Calculated properties

TiNbCo<sub>2</sub>NiAl [C2/m] was studied in SevenNet-l3i5 (machine-learned potential) (remark: doubtful: the cell and its end members may not have kept one structure), where its enthalpy of mixing ΔH<sub>mix</sub> from the Cmmm end members Ti<sub>2</sub>Co<sub>2</sub>NiAl and Nb<sub>2</sub>Co<sub>2</sub>NiAl equals 20.44 meV atom⁻¹.